With r²SCAN, we obtain for Y2AgAu (Fm-3m) a bulk modulus B of 84 GPa.